Simulation summary

rev-vdW-DF2 gives atomic Cl adsorbed on Co/Si-terminated CoSi(100) precovered with 5.1 I per nm² (1.17 nm² cell) (remark: the layer rearranges into a higher form than its reference, and a lower one may exist; the search may have missed a lower arrangement of the layer) a minimum adsorbate–surface Cl–Si distance of 2.12 Å.